Simulation summary

subsurface interstitial N under the Si-terminated MnP-type RhSi(011) surface, axes b < a < c, 1.3 N atoms/nm², most stable site up to 2.15 Å deep by rev-vdW-DF2 => maximum displacement of the host atoms 0.64 Å, E_strain(host) 1.69 eV
atomic O on the Al-terminated θ-CuAl2(001) surface, 1.4 O atoms/nm², most stable site by rev-vdW-DF2 => maximum displacement of the host atoms 0.57 Å, E_strain(host) 0.20 eV